Computed values

compound, symmetry, case, functional, result
YZrZn2, Fm-3m, "(110) surface, 9.6 Å film", r2SCAN, surface energy 1.35 J m⁻²
Cu₂HfS₂Se, #12, -, PBEsol, hole effective mass mh* harmonically averaged over directions 0.407 m_0; modulus of rigidity (Hill average) 23.35 GPa; E_VRH 61.23 GPa; Voigt-Reuss-Hill Poisson ratio ν_VRH 0.311; polycrystalline longitudinal sound velocity 3.626 km/s